First-principles data

We ran r2SCAN on an In atom (bonded to 6 O; 3.11 Å from the defect) at interstitial H (charge +1; as a hydroxyl; nearest metals In at 2.4 Å, In at 2.6 Å, Zn at 2.8 Å, In at 2.8 Å and In at 2.8 Å) in amorphous In-Zn oxide (In:Zn = 5:1) (remark: not checked against measurements; a learned potential made the glass; without the cell's charged background, about 0.2 eV higher per unit of positive charge; with the core hole its sign may differ) and found that its initial-state chemical shift of the In 1s binding energy from its mean in the defect-free film is -0.02 eV and its initial-state In 1s core-level binding energy shift relative to the same atom in the defect-free structure is 0.06 eV.
When an In atom (bonded to 4 O; to 5 O without the defect; 3.67 Å from the defect) at an O vacancy holding one H (charge -1; as H on metal; the missing O was bonded to 1 In and 2 Ga; nearest metals In at 1.8 Å, Ga at 1.8 Å, Ga at 2.4 Å, Ga at 3.2 Å and Ga at 3.3 Å) in amorphous InGaZnO_x (In/Ga/Zn molar ratio 1/4/1) is calculated with r2SCAN (remark: not checked against measurements; a learned potential made the glass; metals trap two of the electrons, and in HSE06 such forms are almost never as stable as charge +1; without the cell's charged background, about 0.2 eV higher per unit of positive charge; with the core hole its sign may differ), the initial-state chemical shift of the In 1s binding energy from its mean in the defect-free film is 0.42 eV and the initial-state In 1s core-level binding energy shift relative to the same atom in the defect-free structure is -0.01 eV.
When an In atom (bonded to 5 O; to 6 O without the defect; 2.28 Å from the defect) at an O vacancy with one H 2.3 Å away (charge -1; as H on metal; the missing O was bonded to 3 In and 1 Ga; the metals nearest to the vacant site are Ga at 1.8 Å, In at 2.1 Å, In at 2.3 Å, In at 2.7 Å and Zn at 3.0 Å) in amorphous In-Ga-Zn oxide (In:Ga:Zn = 3:1:2) is calculated with r2SCAN (remark: not checked against measurements; a learned potential made the glass; the structure isn't a minimum in HSE06; it may ionize in a larger cell; metals trap two of the electrons, and in HSE06 such forms are almost never as stable as charge +1; without the cell's charged background, about 0.2 eV higher per unit of positive charge; with the core hole its sign may differ), the initial-state chemical shift of the In 1s binding energy from its mean in the defect-free film is 0.40 eV and the initial-state In 1s core-level binding energy shift relative to the same atom in the defect-free structure is 0.30 eV.
When an In atom (bonded to 6 O; 3.95 Å from the defect) at an O vacancy holding two H (charge 0; as two H on metals; the missing O was bonded to 2 In and 1 Ga; nearest metals In at 1.8 Å, In at 2.1 Å, Ga at 2.9 Å, In at 3.2 Å and In at 3.5 Å) in amorphous InGaZnO_x (In/Ga/Zn molar ratio 10/1/1) is calculated with r2SCAN (remark: not checked against measurements; a learned potential made the glass; with the core hole its sign may differ), the initial-state chemical shift of the In 1s binding energy from its mean in the defect-free film is 0.29 eV and the initial-state In 1s core-level binding energy shift relative to the same atom in the defect-free structure is 0.10 eV.
When an In atom (with a share of the trapped electrons; neighbours O at 2.10, 2.10, 2.29, 2.42 and 2.51 Å; nearest metal In at 2.88 Å; 3.04 Å from the defect) at interstitial H (charge -1; as a hydroxyl; nearest metals Ga at 2.5 Å, In at 2.6 Å, In at 2.7 Å, In at 3.0 Å and In at 3.2 Å) in amorphous InGaZnO_x (In/Ga/Zn molar ratio 2/3/1) is calculated with r2SCAN (remark: not checked against measurements; a learned potential made the glass; it may ionize in a larger cell; metals trap two of the electrons, and in HSE06 such forms are almost never as stable as charge +1; without the cell's charged background, about 0.2 eV higher per unit of positive charge; with the core hole its sign may differ), the initial-state chemical shift of the In 1s binding energy from its mean in the defect-free film is 0.12 eV and the initial-state In 1s core-level binding energy shift relative to the same atom in the defect-free structure is 0.23 eV.
We ran r2SCAN on an In atom (bonded to 6 O; to 5 O without the defect; 3.80 Å from the defect) at an O vacancy holding one H (charge +1; as H on metal; the missing O was bonded to 2 In and 2 Ga; nearest metals In at 1.9 Å, Ga at 2.0 Å, In at 2.1 Å, Ga at 2.9 Å and Ga at 3.6 Å) in amorphous oxide of In and Ga in the atomic ratio 2:1 (remark: not checked against measurements; a learned potential made the glass; includes a lasting rearrangement of the glass; without the cell's charged background, about 0.2 eV higher per unit of positive charge; with the core hole its sign may differ) and found that its initial-state chemical shift of the In 1s binding energy from its mean in the defect-free film is -0.65 eV and its initial-state In 1s core-level binding energy shift relative to the same atom in the defect-free structure is -0.48 eV.
When an In atom (bonded to 5 O and 1 H; to 5 O without the defect; 1.99 Å from the defect) at an O vacancy with one H 3.5 Å away (charge -1; as H on metal; the missing O was bonded to 2 In and 1 Ga; the metals nearest to the vacant site are In at 1.7 Å, In at 1.8 Å, In at 2.1 Å, In at 3.0 Å and In at 3.6 Å) in amorphous InGaZnO_x (In/Ga/Zn molar ratio 4/1/1) is calculated with r2SCAN (remark: not checked against measurements; a learned potential made the glass; it may ionize in a larger cell; metals trap two of the electrons, and in HSE06 such forms are almost never as stable as charge +1; without the cell's charged background, about 0.2 eV higher per unit of positive charge; with the core hole its sign may differ), the initial-state chemical shift of the In 1s binding energy from its mean in the defect-free film is -0.12 eV and the initial-state In 1s core-level binding energy shift relative to the same atom in the defect-free structure is 0.05 eV.
We ran r2SCAN on an In atom (bonded to 6 O; 3.77 Å from the defect) at an O vacancy (charge 0; the missing O was bonded to 2 Ga and 1 Zn; nearest metals Ga at 1.3 Å, Zn at 1.9 Å, Ga at 2.7 Å, Zn at 2.8 Å and In at 3.4 Å) in amorphous InGaZnO_x (In/Ga/Zn molar ratio 2/1/2) (remark: not checked against measurements; a learned potential made the glass; includes a lasting rearrangement of the glass; with the core hole its sign may differ) and found that its initial-state chemical shift of the In 1s binding energy from its mean in the defect-free film is -0.14 eV and its initial-state In 1s core-level binding energy shift relative to the same atom in the defect-free structure is 0.51 eV.
We ran r2SCAN on an In atom (bonded to 6 O; 2.63 Å from the defect) at interstitial H (charge -1; as a hydroxyl; nearest metals Zn at 2.4 Å, In at 2.6 Å, In at 2.7 Å, Ga at 2.9 Å and Zn at 2.9 Å) in amorphous InGaZnO_x (In/Ga/Zn molar ratio 1/1/2) (remark: not checked against measurements; a learned potential made the glass; it may ionize in a larger cell; metals trap two of the electrons, and in HSE06 such forms are almost never as stable as charge +1; includes a lasting rearrangement of the glass; without the cell's charged background, about 0.2 eV higher per unit of positive charge; with the core hole its sign may differ) and found that its initial-state chemical shift of the In 1s binding energy from its mean in the defect-free film is 0.23 eV and its initial-state In 1s core-level binding energy shift relative to the same atom in the defect-free structure is 0.13 eV.
When an In atom (bonded to 6 O; 3.57 Å from the defect) at an O vacancy (charge 0; the missing O was bonded to 1 In and 2 Ga; nearest metals In at 1.4 Å, Ga at 1.8 Å, Ga at 2.3 Å, In at 3.5 Å and In at 3.5 Å) in amorphous InGaZnO_x (In/Ga/Zn molar ratio 3/1/1) is calculated with r2SCAN (remark: not checked against measurements; a learned potential made the glass; it may ionize in a larger cell; with the core hole its sign may differ), the initial-state chemical shift of the In 1s binding energy from its mean in the defect-free film is 0.04 eV and the initial-state In 1s core-level binding energy shift relative to the same atom in the defect-free structure is 0.09 eV.
We ran r2SCAN on an In atom (bonded to 6 O; 3.95 Å from the defect) at an O vacancy holding one H (charge -1; as H on metal; the missing O was bonded to 1 In, 1 Ga and 1 Zn; nearest metals Ga at 1.6 Å, In at 1.9 Å, Zn at 1.9 Å, Ga at 3.2 Å and In at 3.5 Å) in InGaZnO4 quenched into the amorphous state at 3 K ps⁻¹ (remark: not checked against measurements; a learned potential made the glass; metals trap two of the electrons, and in HSE06 such forms are almost never as stable as charge +1; includes a lasting rearrangement of the glass; without the cell's charged background, about 0.2 eV higher per unit of positive charge; with the core hole its sign may differ) and found that its initial-state chemical shift of the In 1s binding energy from its mean in the defect-free film is -0.35 eV and its initial-state In 1s core-level binding energy shift relative to the same atom in the defect-free structure is -0.20 eV.
We ran r2SCAN on an In atom (bonded to 5 O; 3.36 Å from the defect) at an O vacancy holding two H (charge 0; as two H on metals; the missing O was bonded to 1 In, 1 Ga and 1 Zn; nearest metals Ga at 1.8 Å, Zn at 1.9 Å, In at 2.2 Å, Ga at 3.2 Å and Ga at 3.5 Å) in amorphous InGaZnO_x (In/Ga/Zn molar ratio 3/2/1) (remark: not checked against measurements; a learned potential made the glass; with the core hole its sign may differ) and found that its initial-state chemical shift of the In 1s binding energy from its mean in the defect-free film is 0.09 eV and its initial-state In 1s core-level binding energy shift relative to the same atom in the defect-free structure is 0.01 eV.
We ran r2SCAN on an In atom (bonded to 5 O; 2.18 Å from the defect) at an O vacancy (charge 0; the missing O was bonded to 2 In and 1 Zn; nearest metals Zn at 1.3 Å, In at 2.1 Å, In at 2.2 Å, Ga at 2.9 Å and Ga at 3.0 Å) in amorphous InGaZnO_x (In/Ga/Zn molar ratio 2/1/3) (remark: not checked against measurements; a learned potential made the glass; with the core hole its sign may differ) and found that its initial-state chemical shift of the In 1s binding energy from its mean in the defect-free film is 0.76 eV and its initial-state In 1s core-level binding energy shift relative to the same atom in the defect-free structure is 0.42 eV.
We ran r2SCAN on an In atom (bonded to 6 O; 2.82 Å from the defect) at interstitial H (charge +1; as a hydroxyl; nearest metals In at 2.5 Å, Ga at 2.7 Å, In at 2.7 Å, In at 2.8 Å and Ga at 2.9 Å) in amorphous oxide of In and Ga in the atomic ratio 1:1 (remark: not checked against measurements; a learned potential made the glass; without the cell's charged background, about 0.2 eV higher per unit of positive charge; with the core hole its sign may differ) and found that its initial-state chemical shift of the In 1s binding energy from its mean in the defect-free film is -0.46 eV and its initial-state In 1s core-level binding energy shift relative to the same atom in the defect-free structure is 0.14 eV.
We ran r2SCAN on an In atom (bonded to 6 O; 3.94 Å from the defect) at an O vacancy (charge 0; the missing O was bonded to 3 In and 1 Ga; nearest metals In at 1.5 Å, In at 2.4 Å, Ga at 2.5 Å, In at 2.6 Å and In at 2.8 Å) in amorphous In-Ga oxide (In:Ga = 3:1) (remark: not checked against measurements; a learned potential made the glass; it may ionize in a larger cell; includes a lasting rearrangement of the glass; with the core hole its sign may differ) and found that its initial-state chemical shift of the In 1s binding energy from its mean in the defect-free film is 0.10 eV and its initial-state In 1s core-level binding energy shift relative to the same atom in the defect-free structure is -0.10 eV.
We ran r2SCAN on an In atom (bonded to 5 O; 3.85 Å from the defect) at an O vacancy with one H 3.3 Å away (charge -1; as H on metal; the missing O was bonded to 3 In and 1 Zn; the metals nearest to the vacant site are In at 1.8 Å, In at 1.9 Å, In at 2.0 Å, In at 3.4 Å and In at 3.5 Å) in amorphous oxide of In and Zn in the atomic ratio 2:1 (remark: not checked against measurements; a learned potential made the glass; metals trap two of the electrons, and in HSE06 such forms are almost never as stable as charge +1; without the cell's charged background, about 0.2 eV higher per unit of positive charge; with the core hole its sign may differ) and found that its initial-state chemical shift of the In 1s binding energy from its mean in the defect-free film is 0.13 eV and its initial-state In 1s core-level binding energy shift relative to the same atom in the defect-free structure is 0.10 eV.
We ran r2SCAN on an In atom (bonded to 6 O; 3.71 Å from the defect) at an O vacancy (charge 0; the missing O was bonded to 2 In and 2 Zn; nearest metals In at 1.7 Å, In at 2.0 Å, Zn at 2.1 Å, Zn at 2.5 Å and In at 3.6 Å) in amorphous oxide of In and Zn in the atomic ratio 1:1 (remark: not checked against measurements; a learned potential made the glass; with the core hole its sign may differ) and found that its initial-state chemical shift of the In 1s binding energy from its mean in the defect-free film is 0.51 eV and its initial-state In 1s core-level binding energy shift relative to the same atom in the defect-free structure is 0.02 eV.
We ran r2SCAN on an In atom (with a share of the trapped electrons; neighbours O at 2.21, 2.22, 2.24, 2.29 and 2.49 Å; nearest metal In at 2.99 Å; 1.98 Å from the defect) at an O vacancy with one H 2.5 Å away (charge -1; as H on metal; the missing O was bonded to 3 In; the metals nearest to the vacant site are In at 1.7 Å, In at 2.0 Å, In at 2.5 Å, In at 3.3 Å and In at 4.0 Å) in am-In2O3 (remark: not checked against measurements; a learned potential made the glass; it may ionize in a larger cell; metals trap two of the electrons, and in HSE06 such forms are almost never as stable as charge +1; without the cell's charged background, about 0.2 eV higher per unit of positive charge; with the core hole its sign may differ) and found that its initial-state chemical shift of the In 1s binding energy from its mean in the defect-free film is 0.42 eV and its initial-state In 1s core-level binding energy shift relative to the same atom in the defect-free structure is 0.40 eV.
When an In atom (bonded to 6 O; 3.87 Å from the defect) at two interstitial H from a split H2 (charge 0; as one H on metal and a hydroxyl; the metals nearest to either H are In at 1.7 Å, Zn at 2.5 Å, Ga at 2.6 Å, In at 2.6 Å and Ga at 3.0 Å) in amorphous In-Ga-Zn oxide (In:Ga:Zn = 2:1:1) is calculated with r2SCAN (remark: not checked against measurements; a learned potential made the glass; the structure isn't a minimum in HSE06; with the core hole its sign may differ), the initial-state chemical shift of the In 1s binding energy from its mean in the defect-free film is -0.63 eV and the initial-state In 1s core-level binding energy shift relative to the same atom in the defect-free structure is 0.10 eV.
We ran r2SCAN on an In atom (bonded to 5 O; 3.24 Å from the defect) at an O vacancy (charge +2; the missing O was bonded to 1 In and 2 Ga; nearest metals Ga at 2.1 Å, Ga at 2.3 Å, In at 3.2 Å, In at 3.4 Å and Ga at 3.5 Å) in amorphous InGaZnO_x (In/Ga/Zn molar ratio 1/2/1) (remark: not checked against measurements; a learned potential made the glass; the structure isn't a minimum in HSE06; includes a lasting rearrangement of the glass; without the cell's charged background, about 0.2 eV higher per unit of positive charge; with the core hole its sign may differ) and found that its initial-state chemical shift of the In 1s binding energy from its mean in the defect-free film is -0.15 eV and its initial-state In 1s core-level binding energy shift relative to the same atom in the defect-free structure is 0.05 eV.
We ran r2SCAN on an In atom (bonded to 5 O; to 4 O without the defect; 3.88 Å from the defect) at interstitial H (charge -1; as a hydroxyl; nearest metals Zn at 2.4 Å, Zn at 2.4 Å, In at 2.6 Å, In at 2.7 Å and Zn at 2.7 Å) in amorphous oxide of In and Zn in the atomic ratio 1:2 (remark: not checked against measurements; a learned potential made the glass; it may ionize in a larger cell; metals trap two of the electrons, and in HSE06 such forms are almost never as stable as charge +1; includes a lasting rearrangement of the glass; without the cell's charged background, about 0.2 eV higher per unit of positive charge; with the core hole its sign may differ) and found that its initial-state chemical shift of the In 1s binding energy from its mean in the defect-free film is -0.22 eV and its initial-state In 1s core-level binding energy shift relative to the same atom in the defect-free structure is -0.37 eV.
When an In atom (bonded to 5 O and 1 H; to 5 O without the defect; 1.86 Å from the defect) at an O vacancy holding two H (charge 0; as two H on metals; the missing O was bonded to 4 Zn; nearest metals Zn at 1.9 Å, Zn at 1.9 Å, Zn at 1.9 Å, Zn at 2.2 Å and Ga at 3.5 Å) in amorphous InGaZnO_x (In/Ga/Zn molar ratio 5/1/6) is calculated with r2SCAN (remark: not checked against measurements; a learned potential made the glass; with the core hole its sign may differ), the initial-state chemical shift of the In 1s binding energy from its mean in the defect-free film is 0.11 eV and the initial-state In 1s core-level binding energy shift relative to the same atom in the defect-free structure is -0.31 eV.
We ran r2SCAN on an In atom (bonded to 4 O; 3.98 Å from the defect) at an O vacancy holding one H (charge +1; as H on metal; the missing O was bonded to 4 Zn; nearest metals Zn at 1.8 Å, Zn at 2.1 Å, Zn at 2.7 Å, Zn at 2.8 Å and Ga at 3.5 Å) in amorphous InGaZnO_x (In/Ga/Zn molar ratio 1/3/6) (remark: not checked against measurements; a learned potential made the glass; without the cell's charged background, about 0.2 eV higher per unit of positive charge; with the core hole its sign may differ) and found that its initial-state chemical shift of the In 1s binding energy from its mean in the defect-free film is 0.42 eV and its initial-state In 1s core-level binding energy shift relative to the same atom in the defect-free structure is 0.11 eV.
We ran r2SCAN on an In atom (bonded to 6 O; 3.91 Å from the defect) at an O vacancy holding one H (charge +1; as H on metal; the missing O was bonded to 2 In and 1 Ga; nearest metals Ga at 1.9 Å, In at 2.7 Å, Ga at 3.0 Å, Ga at 3.2 Å and In at 3.2 Å) in amorphous oxide of In and Ga in the atomic ratio 1:2 (remark: not checked against measurements; a learned potential made the glass; without the cell's charged background, about 0.2 eV higher per unit of positive charge; with the core hole its sign may differ) and found that its initial-state chemical shift of the In 1s binding energy from its mean in the defect-free film is -0.34 eV and its initial-state In 1s core-level binding energy shift relative to the same atom in the defect-free structure is 0.02 eV.